Calculated properties

Within transition-state theory on HSE06-D3(BJ)//r2SCAN+rVV10, the reaction Ge2H6(g) → GeH3* + GeH3* (dissociative adsorption; GeH3 goes to the Sn atom and GeH3 to the Ge atom) at the two atoms of one dimer (bare Ge and bare Sn) on otherwise H-covered Ge(001)-2×1 (2.56 nm² cell) (remark: r2SCAN+rVV10 missed its lab check on barriers; a lower path may exist) is found to have a lg(r/s⁻¹) per free surface site, gas → TS, 1 Torr, 300 °C of -2.6, a lg(r/s⁻¹) per free surface site, gas → TS, 1 Torr, 400 °C of -2.0, a lg(r/s⁻¹) per free surface site, gas → TS, 1 Torr, 500 °C of -1.4, a log10 of the rate constant in s⁻¹ from the adsorbed state at 300 °C of 2.4, a log10 of the rate constant in s⁻¹ from the adsorbed state at 400 °C of 3.9 and a log10 of the rate constant in s⁻¹ from the adsorbed state at 500 °C of 5.1.

Mo on Zr's site in monoclinic ZrO2 (P21/c) (net spin 2 μB at charge 0 and 3 μB at charge -1) was studied in DD-r2SCAN (remark: such values missed their lab check), where its Eem^vert (e⁻ capture, initial q = 0) equals 0.43 eV and its vertical defect-to-conduction-band transition energy, initial charge -1 equals 3.16 eV.

An O atom (neighbours In at 2.05 Å (which has 5 O), In at 2.20 Å (5 O), In at 2.23 Å (6 O); 2.36 Å from the defect) at an O vacancy (charge +1; the missing O was bonded to 3 In; nearest metals In at 1.9 Å, In at 2.0 Å, In at 2.1 Å, In at 3.5 Å and In at 3.8 Å) in amorphous In-Zn-O with In:Zn = 5:1 was studied in LAK on r2SCAN geometries (remark: not checked against measurements; a learned potential made the glass; it may ionize in a larger cell; this form is never the stable one in HSE06), where its ¹⁷O isotropic hfcc equals -57.6 MHz, its smallest-magnitude principal value of the ¹⁷O hyperfine tensor equals -50.5 MHz, its ¹⁷O HFC tensor principal value of intermediate magnitude equals -50.8 MHz and its ¹⁷O hyperfine principal value (largest in magnitude) equals -71.4 MHz.

the reaction MoH(Cp)* → MoH* + (Cp)* on Mo/N-terminated β-Mo2N(001) was studied in optB88-vdW//rev-vdW-DF2 (remark: this method puts whole depositions too far uphill), where its ΔEr (each adsorbed species calculated separately) equals 0.94 eV.